Task: estimate the Boltzmann equation in the hybrid HSE06 result for Mg2NiNb2O8 (C2/c) (temperature: 300) (remark: without scattering by spins).
Answer: average lattice thermal conductivity at 300 K from the Boltzmann transport equation (HSE06) 5.33 W/m·K, lattice contribution to the thermal conductivity at 300 K, minimized over direction (Boltzmann equation, HSE06 hybrid functional) 4.53 W/m·K and max-to-min anisotropy ratio of the phonon thermal conductivity at 300 K from HSE06 BTE calculations 1.44